Relaxed structures from a DFT study of interstitial H in amorphous In-Sn-Zn oxide (In:Sn:Zn = 4:1:1)

They can include metastable forms and reference structures, such as a clean host or a free molecule. Learned potentials proposed many of the starting structures, and made any amorphous part.

A periodic cell (HIn40O90Sn10Zn10, charge +1), relaxed in r2SCAN:
151
Lattice="12.5152 0 0 0 12.5152 0 0 0 12.5152" pbc="T T T"
In 3.293 3.283 0.051
Zn 9.267 1.637 0.188
O 6.74 7.439 0.23
Sn 6.804 9.503 0.199
Zn 4.814 6.534 0.407
Sn 9.519 11.295 0.559
O 5.129 2.69 0.79
O 1.692 7.513 0.793
O 4.899 9.589 0.821
In 6.095 0.608 0.943
O 7.585 2.079 0.92
In 12.157 2.879 0.852
In 10.58 8.522 0.945
Zn 9.549 4.772 1.023
In 3.27 10.9 1.01
O 7.449 11.36 1.114
O 10.47 0.421 1.207
O 3.578 5.2 1.162
In 1.479 5.455 1.318
O 1.727 3.281 1.51
O 7.564 4.916 1.543
O 1.247 11.232 1.648
O 9.384 6.976 1.71
O 4.318 0 1.76
Sn 7.396 6.818 2.212
In 6.416 3.354 2.322
O 7.107 8.89 2.339
O 9.833 10.166 2.336
O 5.295 6.837 2.443
O 10.768 4.626 2.612
O 11.855 8.128 2.61
O 2.976 9.634 2.799
O 12.172 2.142 2.861
In 1.425 8.21 2.853
In 4.977 8.957 2.949
In 10.848 0.528 3.223
O 6.3 1.422 3.241
In 4.039 5.31 3.341
O 1.875 6.187 3.307
In 7.783 10.684 3.276
In 1.778 2.429 3.457
In 10.53 6.541 3.523
O 8.859 12.437 3.601
O 3.694 3.2 3.737
In 1.609 11.253 3.694
In 4.594 0.299 3.805
O 5.611 10.928 3.869
O 2.494 0.548 4.077
O 6.019 4.361 4.067
O 8.116 6.488 4.123
In 11.176 9.742 4.131
O 12.052 11.668 4.186
In 11.312 3.582 4.426
In 7.92 1.503 4.466
O 0.844 9.442 4.54
O 0.926 3.675 4.911
O 10.254 8.126 4.869
O 4.742 8.314 4.919
O 10.764 1.478 5.132
O 8.873 3.286 5.095
O 11.613 5.653 5.103
Zn 1.185 5.695 5.197
O 7.693 9.859 5.197
In 7.489 4.916 5.493
O 3.865 5.394 5.454
In 4.538 3.357 5.708
In 8.384 7.973 5.664
O 4.775 1.106 5.766
In 5.303 10.109 5.917
O 3.224 11.048 5.858
O 2.166 7.407 6.119
O 10.415 10.59 6.295
In 11.86 12.247 6.315
O 8.133 0.752 6.391
In 1.941 9.499 6.395
O 0.91 1.054 6.497
Sn 4.353 7.034 6.498
O 6.424 6.526 6.613
In 2.89 0.522 6.665
O 6.446 3.444 6.681
Sn 9.702 2.124 6.789
O 11.187 3.518 6.835
O 9.006 6.11 6.859
In 8.394 11.05 6.874
Zn 6.173 0.644 7.029
In 0.828 3.099 6.995
O 3.009 2.742 7.095
In 11.112 5.679 7.249
O 6.327 11.279 7.21
O 0.789 5.235 7.366
O 0.484 10.742 7.394
O 4.742 8.761 7.491
Zn 11.378 9.414 7.607
O 11.991 7.6 7.721
O 8.126 8.751 7.714
O 10.681 0.634 7.788
Sn 1.462 7.014 8.057
O 3.425 6.339 8.235
Sn 7.633 6.803 8.275
O 8.789 2.82 8.39
O 2.064 8.899 8.47
Sn 6.795 3.261 8.687
O 2.821 0.396 8.846
O 6.063 1.329 8.806
O 8.484 11.555 9.014
H 10.964 1.987 9.06
O 4.955 3.92 9.07
In 3.196 2.799 9.205
O 1.018 2.943 9.188
O 7.668 5.022 9.271
In 1.672 10.851 9.274
O 10.61 10.002 9.399
O 11.097 5.067 9.53
O 6.032 7.102 9.558
In 4.917 8.932 9.569
O 3.816 10.648 9.74
In 10.495 12.178 9.654
In 8.537 9.506 9.815
O 8.79 7.413 9.937
O 10.9 1.945 10.03
In 4.352 5.688 10.001
O 1.102 6.671 10.053
In 7.379 0.434 10.179
O 0.077 12.07 10.15
Zn 0.398 1.498 10.272
In 9.576 3.679 10.336
In 0.564 4.664 10.367
Sn 3.986 12.488 10.527
O 7.586 2.622 10.639
Zn 10.463 6.543 10.701
O 6.595 9.692 10.698
O 2.729 4.434 10.812
Zn 11.688 9.401 10.835
O 3.69 1.889 11.004
O 1.112 9.673 11.043
O 3.816 7.562 11.145
In 7.387 6.226 11.169
O 9.135 0.022 11.42
Sn 1.856 7.907 11.395
O 5.792 12.45 11.444
O 5.644 5.126 11.662
O 9.179 5.334 11.662
O 11.474 7.737 11.76
O 2.601 11.84 11.814
Zn 6.436 3.34 11.982
O 0.518 1.446 12.176
O 8.84 9.525 12.204
O 0.133 4.773 12.408
O 11.31 10.559 12.439
In 0.476 11.896 12.366
O 10.292 3.182 12.477

A periodic cell (HIn40O90Sn10Zn10, charge +1), relaxed in HSE06:
151
Lattice="12.5152 0 0 0 12.5152 0 0 0 12.5152" pbc="T T T"
In 3.309 3.283 0.044
Zn 9.27 1.64 0.186
O 6.762 7.434 0.244
Sn 6.818 9.491 0.217
Zn 4.848 6.509 0.426
Sn 9.518 11.295 0.558
O 5.138 2.692 0.772
In 12.178 2.86 0.839
O 1.692 7.493 0.76
O 4.922 9.596 0.837
In 6.105 0.602 0.921
O 7.576 2.072 0.917
Zn 9.535 4.76 1.034
In 10.553 8.518 0.955
In 3.298 10.902 1.031
O 7.453 11.354 1.112
O 10.424 0.417 1.235
O 3.599 5.187 1.183
In 1.514 5.442 1.308
O 1.75 3.26 1.5
O 7.555 4.917 1.568
O 1.263 11.207 1.63
O 9.378 6.975 1.736
O 4.361 12.504 1.768
Sn 7.398 6.816 2.232
In 6.411 3.345 2.317
O 7.109 8.889 2.348
O 9.834 10.165 2.331
O 5.305 6.844 2.458
O 11.857 8.134 2.596
O 10.731 4.63 2.655
O 12.177 2.145 2.849
In 1.424 8.213 2.814
O 2.984 9.616 2.787
In 4.986 8.959 2.965
In 10.84 0.54 3.23
O 6.304 1.439 3.266
O 1.874 6.197 3.284
In 7.786 10.682 3.28
In 4.053 5.313 3.356
In 1.78 2.428 3.454
In 10.54 6.545 3.528
O 8.856 12.433 3.617
In 1.584 11.261 3.664
In 4.607 0.296 3.811
O 3.67 3.221 3.77
O 5.611 10.925 3.889
O 2.5 0.533 4.023
O 6.01 4.364 4.045
O 8.094 6.503 4.143
In 11.181 9.744 4.106
O 12.034 11.673 4.187
In 11.324 3.589 4.426
In 7.931 1.502 4.468
O 0.848 9.456 4.506
O 10.263 8.137 4.848
O 0.923 3.664 4.912
O 4.74 8.33 4.936
O 10.752 1.509 5.117
O 8.835 3.286 5.12
O 11.621 5.658 5.103
Zn 1.182 5.697 5.184
O 7.731 9.858 5.19
In 7.458 4.923 5.485
O 3.886 5.412 5.458
In 4.512 3.363 5.723
In 8.411 7.98 5.67
O 4.742 1.105 5.77
In 5.275 10.115 5.934
O 3.214 11.046 5.893
O 2.167 7.414 6.12
O 10.411 10.606 6.312
In 11.855 12.252 6.322
O 8.145 0.764 6.389
In 1.916 9.499 6.371
O 0.912 1.056 6.488
Sn 4.359 7.046 6.508
O 6.416 6.519 6.625
In 2.881 0.515 6.686
O 6.409 3.471 6.687
Sn 9.699 2.143 6.783
O 11.191 3.526 6.824
O 9.012 6.131 6.865
In 8.394 11.061 6.86
Zn 6.176 0.655 7.015
In 0.826 3.101 6.999
O 3.002 2.74 7.122
In 11.118 5.682 7.239
O 6.338 11.289 7.172
O 0.791 5.236 7.368
O 0.479 10.744 7.379
O 4.759 8.759 7.509
Zn 11.375 9.415 7.619
O 11.997 7.591 7.713
O 8.122 8.744 7.715
O 10.682 0.655 7.785
Sn 1.464 7.014 8.046
O 3.426 6.343 8.231
Sn 7.628 6.806 8.267
O 8.796 2.862 8.37
O 2.045 8.902 8.436
Sn 6.803 3.274 8.678
O 2.818 0.351 8.845
O 6.11 1.347 8.787
O 8.481 11.554 9.011
H 10.926 1.948 9.056
O 4.963 3.903 9.111
In 3.191 2.819 9.222
O 1.02 2.952 9.202
O 7.647 5.035 9.257
In 1.671 10.834 9.254
O 10.597 9.997 9.413
O 11.104 5.059 9.548
O 6.035 7.108 9.556
In 4.934 8.937 9.58
In 10.492 12.163 9.644
In 8.527 9.505 9.802
O 3.811 10.63 9.767
O 8.773 7.417 9.934
O 10.879 1.929 10.024
In 4.367 5.693 9.99
O 1.114 6.675 10.045
O 0.077 12.052 10.133
In 7.387 0.444 10.171
Zn 0.377 1.489 10.266
In 9.585 3.676 10.333
In 0.573 4.676 10.37
Sn 3.964 12.473 10.534
O 7.606 2.627 10.626
Zn 10.439 6.535 10.706
O 6.609 9.679 10.718
O 2.745 4.442 10.817
Zn 11.678 9.4 10.86
O 3.63 1.867 10.998
O 1.112 9.651 11.02
O 3.82 7.568 11.122
In 7.386 6.241 11.158
O 9.134 0.012 11.415
Sn 1.879 7.905 11.376
O 5.78 12.485 11.413
O 5.657 5.139 11.656
O 9.154 5.312 11.655
O 11.424 7.74 11.774
O 2.616 11.819 11.84
Zn 6.46 3.35 11.976
O 0.485 1.408 12.172
O 8.842 9.528 12.223
In 0.497 11.87 12.349
O 0.175 4.746 12.412
O 11.311 10.581 12.445
O 10.308 3.184 12.494

A periodic cell (HIn40O90Sn10Zn10, charge +1), relaxed in r2SCAN:
151
Lattice="12.5152 0 0 0 12.5152 0 0 0 12.5152" pbc="T T T"
In 3.393 3.51 0.041
O 6.777 7.396 0.214
Sn 6.789 9.467 0.187
Zn 4.795 6.59 0.387
Sn 9.486 11.261 0.549
O 7.636 2.056 0.731
O 5.15 2.721 0.789
O 1.601 7.505 0.828
O 4.877 9.568 0.806
In 6.149 0.607 0.911
In 10.579 8.482 0.92
O 10.714 0.285 1.025
In 12.17 3.075 1.015
Zn 9.457 4.828 0.959
In 3.247 10.925 0.989
O 10.15 3.086 1.145
O 7.43 11.32 1.109
O 3.484 5.327 1.163
O 1.794 3.262 1.465
O 7.533 4.953 1.507
In 1.288 5.473 1.495
O 9.483 6.797 1.73
O 1.218 11.267 1.657
O 4.373 12.49 1.73
Sn 7.405 6.822 2.248
In 6.48 3.337 2.29
O 7.131 8.878 2.31
O 9.816 10.116 2.32
O 5.306 6.88 2.418
O 11.944 4.939 2.513
O 11.927 8.231 2.569
O 3.006 9.71 2.804
O 12.303 2.103 2.946
In 1.501 8.252 2.894
In 4.995 8.981 2.949
In 10.905 0.549 3.09
O 6.369 1.409 3.187
In 4.102 5.347 3.297
In 7.819 10.671 3.261
In 1.877 2.444 3.432
O 2.036 6.288 3.406
In 10.832 6.548 3.429
O 8.916 12.467 3.387
O 3.754 3.242 3.716
In 1.604 11.3 3.699
In 4.652 0.29 3.773
O 5.667 10.92 3.877
O 2.561 0.556 4.034
O 6.044 4.408 4.009
In 11.197 9.774 4.109
O 8.037 6.549 4.152
O 12.043 11.696 4.164
In 8.032 1.487 4.381
In 11.505 3.535 4.409
O 0.877 9.491 4.567
O 10.411 8.08 4.832
O 1.061 3.712 4.949
O 4.771 8.319 4.925
O 10.766 1.472 5.073
O 8.852 3.272 5.075
O 11.064 5.408 5.091
O 7.811 9.833 5.165
Zn 1.734 5.582 5.311
In 7.509 4.921 5.477
O 3.812 5.402 5.462
O 4.78 1.121 5.726
In 4.527 3.355 5.698
In 8.553 7.963 5.656
In 5.299 10.106 5.922
O 3.253 11.072 5.882
O 2.236 7.482 6.15
O 8.188 0.7 6.306
O 10.436 10.591 6.276
In 11.854 12.262 6.316
O 0.936 1.043 6.428
In 1.942 9.561 6.434
Sn 4.366 7.064 6.527
O 6.402 3.454 6.639
In 2.921 0.532 6.679
Sn 9.751 2.106 6.748
O 6.342 6.443 6.669
Zn 6.229 0.651 6.936
O 11.245 3.462 6.896
O 8.958 6.139 6.885
In 8.407 11.027 6.861
In 0.828 3.071 7.021
O 3.003 2.739 7.124
In 11.103 5.659 7.192
O 6.346 11.286 7.16
O 0.825 5.274 7.258
O 0.467 10.783 7.445
O 4.756 8.789 7.526
Zn 11.376 9.431 7.617
O 11.977 7.604 7.666
O 8.133 8.747 7.714
O 10.718 0.671 7.835
Sn 1.443 7.054 8.045
O 8.699 2.829 8.227
O 3.404 6.363 8.237
Sn 7.573 6.815 8.269
O 2.035 8.937 8.49
Sn 6.7 3.231 8.633
O 5.992 1.293 8.721
O 2.79 0.402 8.861
O 8.44 11.555 8.982
O 4.889 3.885 9.084
O 0.921 2.916 9.215
O 7.616 4.995 9.232
In 3.12 2.778 9.251
In 1.599 10.879 9.34
O 11.082 5.084 9.404
O 10.571 10.018 9.388
O 6.005 7.108 9.592
In 4.868 8.95 9.607
In 10.384 12.249 9.681
In 8.517 9.49 9.82
O 3.737 10.648 9.846
In 9.518 3.662 9.982
In 4.348 5.696 9.976
O 1.057 6.704 10.029
O 8.743 7.37 9.964
In 7.286 0.401 10.136
Zn 12.482 1.612 10.237
O 12.47 12.139 10.249
In 0.553 4.692 10.32
O 7.518 2.58 10.504
Sn 3.885 0.003 10.576
O 10.579 1.964 10.644
O 2.718 4.478 10.737
Zn 10.426 6.471 10.653
O 6.572 9.715 10.69
Zn 11.63 9.317 10.786
O 3.466 1.898 11.108
O 1.045 9.646 11.059
In 7.384 6.13 11.169
O 3.777 7.566 11.165
Sn 1.808 7.877 11.436
O 9.003 12.416 11.429
O 5.704 12.492 11.422
O 9.201 5.1 11.552
O 5.602 5.082 11.669
O 11.421 7.654 11.726
O 2.46 11.891 11.845
Zn 6.488 3.276 11.95
O 0.518 1.505 12.218
O 8.812 9.46 12.212
H 1.487 1.567 12.251
O 0.14 4.738 12.311
O 11.246 10.407 12.428
In 0.301 11.825 12.415
Zn 9.473 1.71 12.473

A periodic cell (HIn40O90Sn10Zn10, charge +1), relaxed in r2SCAN:
151
Lattice="12.5152 0 0 0 12.5152 0 0 0 12.5152" pbc="T T T"
In 3.178 3.338 0.121
O 6.816 7.39 0.201
Sn 6.822 9.455 0.167
Zn 4.723 6.555 0.384
Sn 9.52 11.259 0.541
O 7.743 1.93 0.671
O 5.146 2.681 0.677
O 4.905 9.582 0.78
In 6.122 0.569 0.872
O 1.597 7.471 0.864
In 10.642 8.508 0.919
In 3.252 10.909 0.923
In 12.207 2.958 0.954
Zn 9.554 4.854 0.958
O 10.714 0.29 1.069
O 10.175 3.081 1.119
O 7.454 11.323 1.087
O 3.446 5.238 1.161
O 7.606 4.959 1.489
In 1.225 5.456 1.544
O 1.733 3.285 1.601
O 1.268 11.309 1.613
O 9.505 6.839 1.705
O 4.344 12.492 1.699
In 6.427 3.405 2.128
Sn 7.416 6.831 2.203
O 7.133 8.884 2.299
O 9.826 10.137 2.332
O 5.293 6.864 2.371
O 11.858 4.967 2.531
O 11.935 8.247 2.602
O 3.007 9.699 2.766
In 1.51 8.239 2.923
In 5 8.984 2.917
O 12.282 2.088 2.951
In 10.866 0.561 3.133
O 6.368 1.46 3.052
In 7.828 10.679 3.248
In 4.078 5.322 3.262
O 2.017 6.271 3.423
O 8.874 12.503 3.413
In 1.834 2.398 3.517
In 10.782 6.575 3.454
In 4.665 0.314 3.729
O 3.73 3.204 3.705
In 1.607 11.292 3.651
O 6.044 4.376 3.944
O 5.677 10.943 3.854
O 2.579 0.523 4.069
O 8.049 6.564 4.118
In 11.205 9.781 4.131
O 12.054 11.705 4.156
In 11.481 3.568 4.341
In 7.946 1.532 4.367
O 0.905 9.51 4.581
O 10.401 8.094 4.862
O 4.793 8.325 4.895
O 1.02 3.719 4.956
O 10.789 1.517 5.084
O 8.815 3.273 5.099
O 10.997 5.395 5.102
O 7.816 9.844 5.158
Zn 1.738 5.577 5.32
In 7.494 4.947 5.428
O 3.827 5.403 5.425
O 4.83 1.135 5.687
In 4.534 3.356 5.655
In 8.531 7.965 5.663
In 5.326 10.102 5.906
O 3.307 11.08 5.926
O 2.26 7.493 6.143
O 8.174 0.713 6.278
O 10.468 10.593 6.269
In 11.894 12.266 6.308
O 0.966 1.063 6.407
Sn 4.375 7.061 6.497
In 1.985 9.577 6.452
O 6.381 3.516 6.641
O 6.359 6.463 6.64
In 2.951 0.547 6.659
Sn 9.742 2.108 6.741
In 8.438 11.041 6.846
Zn 6.229 0.611 6.93
O 8.948 6.138 6.887
In 0.793 3.079 7.016
O 11.202 3.476 6.982
O 3.025 2.773 7.098
O 0.821 5.285 7.213
In 11.094 5.669 7.192
O 6.375 11.259 7.167
O 4.754 8.772 7.505
O 0.504 10.797 7.457
Zn 11.411 9.437 7.618
O 11.988 7.604 7.661
O 8.137 8.741 7.717
O 10.711 0.645 7.787
Sn 1.447 7.045 8.032
O 3.404 6.295 8.195
O 8.691 2.691 8.312
Sn 7.572 6.81 8.279
O 2.041 8.915 8.498
Sn 6.737 3.216 8.593
O 6.03 1.284 8.703
O 2.856 0.506 8.854
O 8.477 11.55 8.968
In 3.102 2.763 9.222
O 0.922 2.918 9.183
O 7.658 4.96 9.221
O 4.963 3.828 9.284
O 11.092 5.119 9.413
O 10.597 10.009 9.386
In 1.629 10.864 9.375
O 5.987 7.074 9.57
In 4.879 8.934 9.591
In 10.442 12.244 9.64
O 3.795 10.682 9.692
In 8.541 9.48 9.806
In 9.535 3.705 9.974
In 4.263 5.729 9.992
O 1.103 6.639 10.011
O 8.728 7.353 9.979
In 7.363 0.419 10.117
O 12.509 12.133 10.222
Zn 0.037 1.634 10.321
In 0.534 4.655 10.345
Sn 3.983 12.511 10.504
O 10.584 1.986 10.576
O 7.38 2.583 10.62
Zn 10.439 6.523 10.662
O 6.593 9.679 10.673
O 2.693 4.379 10.767
Zn 11.676 9.416 10.82
O 3.858 1.958 11.031
O 1.1 9.635 11.073
In 7.374 6.049 11.195
O 3.721 7.565 11.174
Zn 5.616 3.173 11.295
O 5.787 12.414 11.389
O 9.087 12.413 11.402
Sn 1.729 7.829 11.463
O 9.243 5.121 11.552
O 5.521 5.156 11.648
O 11.508 7.69 11.709
O 2.544 11.887 11.744
O 0.552 1.574 12.183
O 8.858 9.466 12.199
H 7.576 2.369 12.319
O 0.137 4.73 12.341
Zn 9.729 1.661 12.404
In 0.354 12.02 12.427
O 11.32 10.464 12.465

A periodic cell (HIn40O90Sn10Zn10, charge +1), relaxed in HSE06:
151
Lattice="12.5152 0 0 0 12.5152 0 0 0 12.5152" pbc="T T T"
In 3.207 3.359 0.117
O 6.838 7.383 0.218
Sn 6.834 9.443 0.184
Zn 4.756 6.535 0.404
Sn 9.516 11.258 0.535
O 7.746 1.919 0.652
O 5.163 2.692 0.666
O 1.609 7.455 0.83
O 4.928 9.59 0.798
In 6.141 0.566 0.858
Zn 9.498 4.841 0.934
In 10.606 8.504 0.937
In 12.228 2.958 0.958
In 3.284 10.917 0.953
O 10.644 0.294 1.104
O 10.206 3.106 1.085
O 7.461 11.32 1.086
O 3.47 5.23 1.184
O 7.591 4.957 1.537
In 1.263 5.448 1.538
O 1.762 3.259 1.583
O 1.282 11.284 1.599
O 4.391 12.486 1.709
O 9.505 6.824 1.753
In 6.405 3.404 2.142
Sn 7.419 6.831 2.23
O 7.136 8.882 2.305
O 9.831 10.131 2.328
O 5.301 6.876 2.387
O 11.935 4.968 2.553
O 11.947 8.249 2.582
O 3.02 9.689 2.761
O 12.297 2.08 2.945
In 1.516 8.249 2.884
In 5.012 8.986 2.938
In 10.857 0.569 3.143
O 6.375 1.472 3.067
In 7.836 10.677 3.248
In 4.089 5.338 3.285
O 2.035 6.296 3.41
In 10.844 6.564 3.444
O 8.874 12.494 3.448
In 1.85 2.393 3.503
In 1.578 11.302 3.627
In 4.68 0.305 3.738
O 3.715 3.229 3.734
O 6.024 4.389 3.935
O 5.68 10.935 3.879
O 2.585 0.507 4.021
In 11.201 9.78 4.119
O 7.983 6.586 4.153
O 12.034 11.708 4.165
In 11.53 3.567 4.333
In 7.954 1.531 4.372
O 0.909 9.523 4.549
O 10.427 8.081 4.835
O 4.784 8.34 4.919
O 1.041 3.699 4.965
O 10.777 1.567 5.06
O 8.757 3.271 5.134
O 10.973 5.367 5.086
O 7.896 9.847 5.138
Zn 1.752 5.576 5.313
In 7.455 4.952 5.43
O 3.828 5.419 5.437
O 4.798 1.13 5.692
In 4.5 3.359 5.675
In 8.569 7.968 5.655
In 5.277 10.111 5.931
O 3.286 11.08 5.973
O 2.258 7.5 6.153
O 8.186 0.721 6.277
O 10.477 10.593 6.277
In 11.895 12.261 6.321
O 0.965 1.055 6.422
In 1.954 9.572 6.433
Sn 4.368 7.072 6.514
O 6.336 3.533 6.648
In 2.944 0.546 6.686
Sn 9.741 2.127 6.73
O 6.33 6.446 6.664
In 8.444 11.055 6.818
Zn 6.232 0.618 6.917
O 8.944 6.153 6.883
In 0.796 3.077 7.028
O 11.215 3.474 6.987
O 3.013 2.773 7.122
O 6.389 11.262 7.116
O 0.819 5.286 7.203
In 11.09 5.656 7.177
O 4.753 8.771 7.529
O 0.501 10.792 7.452
Zn 11.401 9.427 7.632
O 11.983 7.585 7.65
O 8.127 8.732 7.702
O 10.695 0.647 7.771
Sn 1.437 7.04 8.026
O 3.394 6.303 8.199
O 8.698 2.749 8.283
Sn 7.561 6.814 8.261
O 2.011 8.91 8.473
Sn 6.742 3.227 8.581
O 6.079 1.297 8.685
O 2.892 0.517 8.864
O 8.47 11.546 8.951
In 3.103 2.762 9.241
O 0.926 2.927 9.203
O 7.635 4.974 9.206
O 4.97 3.812 9.302
O 11.093 5.112 9.423
O 10.582 10 9.397
In 1.618 10.831 9.362
O 5.985 7.082 9.561
In 4.885 8.943 9.605
In 10.439 12.227 9.623
O 3.772 10.676 9.715
In 8.523 9.484 9.779
In 9.529 3.708 9.968
In 4.275 5.728 9.976
O 1.1 6.649 10.012
O 8.706 7.366 9.959
In 7.372 0.425 10.109
O 0 12.116 10.198
Zn 0.011 1.629 10.322
In 0.542 4.667 10.348
Sn 3.964 12.507 10.523
O 10.558 1.983 10.554
O 7.395 2.581 10.605
Zn 10.409 6.522 10.65
O 6.599 9.664 10.692
O 2.711 4.39 10.766
Zn 11.652 9.405 10.85
O 3.835 1.951 11.045
O 3.732 7.577 11.145
O 1.088 9.612 11.056
In 7.357 6.082 11.165
Zn 5.633 3.18 11.281
Sn 1.765 7.833 11.443
O 5.782 12.44 11.366
O 9.093 12.387 11.38
O 9.2 5.123 11.531
O 5.525 5.172 11.635
O 11.434 7.692 11.732
O 2.562 11.873 11.779
O 0.478 1.528 12.193
O 8.856 9.466 12.221
H 7.578 2.352 12.303
O 0.194 4.706 12.343
Zn 9.745 1.657 12.4
In 0.378 11.987 12.407
O 11.32 10.487 12.473

A periodic cell (HIn40O90Sn10Zn10, charge +1), relaxed in r2SCAN:
151
Lattice="12.5152 0 0 0 12.5152 0 0 0 12.5152" pbc="T T T"
In 3.218 3.336 0.12
O 6.814 7.395 0.215
Sn 6.816 9.459 0.182
Zn 4.725 6.555 0.395
Sn 9.511 11.281 0.542
O 5.213 2.663 0.69
O 4.895 9.582 0.789
In 6.057 0.571 0.864
In 12.188 2.954 0.944
Zn 9.54 4.875 0.95
O 1.605 7.457 0.871
In 10.624 8.523 0.917
In 3.234 10.895 0.923
O 7.824 1.752 0.995
O 10.677 0.33 1.064
O 10.155 3.1 1.055
O 7.431 11.321 1.084
O 3.464 5.221 1.173
O 7.604 4.959 1.518
In 1.233 5.438 1.545
O 1.738 3.266 1.579
O 1.248 11.291 1.605
H 8.254 1.293 1.743
O 9.497 6.853 1.715
O 4.306 12.486 1.721
In 6.445 3.398 2.178
Sn 7.409 6.839 2.218
O 7.128 8.895 2.313
O 5.286 6.872 2.38
O 9.811 10.19 2.356
O 11.862 4.965 2.533
O 11.922 8.265 2.593
O 2.997 9.7 2.776
O 12.258 2.104 2.948
In 1.498 8.24 2.921
In 4.994 8.988 2.929
In 10.836 0.575 3.135
O 6.27 1.496 3.168
In 7.815 10.722 3.242
O 8.783 0.131 3.3
In 4.079 5.329 3.279
O 2.013 6.273 3.425
In 10.792 6.577 3.448
In 1.823 2.408 3.506
In 1.578 11.296 3.641
O 3.714 3.219 3.718
In 4.622 0.29 3.763
O 5.667 10.941 3.872
O 6.038 4.397 3.968
O 2.544 0.526 4.071
O 8.033 6.579 4.134
In 11.192 9.786 4.138
O 12.028 11.714 4.147
In 11.478 3.569 4.362
In 7.851 1.557 4.46
O 0.891 9.516 4.582
O 10.414 8.088 4.867
O 4.797 8.322 4.908
O 1.018 3.721 4.958
O 10.787 1.499 5.094
O 8.815 3.277 5.115
O 10.98 5.4 5.101
O 7.861 9.878 5.141
Zn 1.734 5.581 5.323
In 7.496 4.955 5.449
O 3.816 5.404 5.44
O 4.801 1.121 5.724
In 4.523 3.352 5.666
In 8.54 7.983 5.658
In 5.303 10.101 5.924
O 3.3 11.084 5.94
O 2.257 7.5 6.151
O 8.173 0.697 6.314
O 10.472 10.595 6.276
In 11.892 12.271 6.309
O 0.96 1.068 6.423
Sn 4.367 7.059 6.513
In 1.97 9.581 6.454
O 6.382 3.487 6.635
In 2.936 0.548 6.691
Sn 9.754 2.11 6.746
O 6.343 6.446 6.662
O 8.944 6.151 6.888
In 8.438 11.032 6.863
Zn 6.202 0.588 6.962
In 0.806 3.089 7.025
O 11.217 3.479 6.958
O 3.022 2.783 7.119
O 0.817 5.294 7.21
In 11.091 5.673 7.193
O 6.372 11.24 7.179
O 4.751 8.768 7.522
O 0.504 10.805 7.464
Zn 11.412 9.444 7.629
O 11.984 7.609 7.669
O 8.13 8.752 7.706
O 10.712 0.647 7.793
Sn 1.443 7.049 8.04
O 3.397 6.3 8.211
O 8.696 2.735 8.283
Sn 7.568 6.819 8.28
O 2.035 8.921 8.505
Sn 6.737 3.214 8.596
O 6.013 1.281 8.722
O 2.847 0.52 8.877
O 8.47 11.553 8.978
In 3.119 2.775 9.246
O 0.93 2.925 9.191
O 7.649 4.973 9.225
O 4.974 3.838 9.286
O 11.089 5.121 9.41
O 10.593 10.017 9.394
In 1.626 10.865 9.387
O 5.989 7.083 9.583
In 4.871 8.937 9.607
In 10.436 12.255 9.644
O 3.794 10.691 9.698
In 8.536 9.491 9.813
In 9.513 3.718 9.977
In 4.273 5.723 10.002
O 1.092 6.641 10.017
O 8.731 7.371 9.97
In 7.359 0.429 10.129
O 12.504 12.131 10.224
Zn 0.03 1.637 10.311
In 0.533 4.654 10.353
Sn 3.978 0.006 10.514
O 10.573 1.986 10.541
O 7.436 2.575 10.595
Zn 10.446 6.534 10.654
O 6.59 9.679 10.687
O 2.698 4.386 10.779
Zn 11.677 9.429 10.828
O 3.89 1.966 11.054
O 1.102 9.635 11.088
In 7.373 6.077 11.191
O 3.719 7.561 11.183
Zn 5.758 3.184 11.364
O 5.784 12.408 11.397
O 9.069 12.428 11.405
O 9.24 5.153 11.547
Sn 1.725 7.824 11.471
O 5.535 5.154 11.663
O 11.504 7.703 11.714
O 2.538 11.894 11.751
O 0.537 1.577 12.173
O 8.857 9.474 12.215
Zn 9.632 1.718 12.33
O 0.13 4.735 12.345
In 0.341 12.032 12.429
O 11.309 10.479 12.472
